GGA-PBEsol gives orthorhombic CuAgZn4In2Se8 (Amm2) a mean bond length at the Ag site for 4-fold coordination of 2.567 Å.
GGA-PBEsol gives monoclinic Ca3Ag2AuPSb2 (Pm) a mean bond length at the Ag site for 4-fold coordination of 2.806 Å and a mean bond length at the Au site for 4-fold coordination of 2.801 Å.
GGA-PBEsol gives monoclinic potassium silver oxide KAgO2 (P21/c) a mean bond length at the Ag site for 4-fold coordination of 2.021 Å.